Calculated properties

ZnCo2Hf (space group #123); r2SCAN; absorptive part ε_2 of the interband dielectric function averaged from 800 to 2500 nm: 42
CuRhTa (space group #40); r2SCAN; absorptive part ε_2 of the interband dielectric function averaged from 800 to 2500 nm: 29
HfNbAs (space group Pnma); r2SCAN; absorptive part ε_2 of the interband dielectric function averaged from 800 to 2500 nm: 34
IrRuNiTa (space group #47); r2SCAN; absorptive part ε_2 of the interband dielectric function averaged from 800 to 2500 nm: 33
InTiPt2 (space group #59); r2SCAN; absorptive part ε_2 of the interband dielectric function averaged from 800 to 2500 nm: 33
AlGaTa4B2 (space group #187); r2SCAN; absorptive part ε_2 of the interband dielectric function averaged from 800 to 2500 nm: 25
Pt2MgLaP2 (space group #164); r2SCAN; absorptive part ε_2 of the interband dielectric function averaged from 800 to 2500 nm: 22
RhTeS (space group #14); r2SCAN; absorptive part ε_2 of the interband dielectric function averaged from 800 to 2500 nm: 23
Ca2RuSn2 (space group C2/m); r2SCAN; absorptive part ε_2 of the interband dielectric function averaged from 800 to 2500 nm: 22
NiWSrP2 (space group #119); r2SCAN; absorptive part ε_2 of the interband dielectric function averaged from 800 to 2500 nm: 18
Ba2In2Bi2P (space group C2/m); r2SCAN+rVV10; absorptive part ε_2 of the interband dielectric function averaged from 800 to 2500 nm: 16
Pt3Ir (space group #166); r2SCAN; absorptive part ε_2 of the interband dielectric function averaged from 800 to 2500 nm: 78
PuSi (space group Pnma); r2SCAN; absorptive part ε_2 of the interband dielectric function averaged from 800 to 2500 nm: 21
Pt3ZrCa2Ge4 (space group #115); r2SCAN; absorptive part ε_2 of the interband dielectric function averaged from 800 to 2500 nm: 32
PrRh6Ge4 (space group P-6m2); r2SCAN; absorptive part ε_2 of the interband dielectric function averaged from 800 to 2500 nm: 35
B31 rhodium germanide; r2SCAN; absorptive part ε_2 of the interband dielectric function averaged from 800 to 2500 nm: 11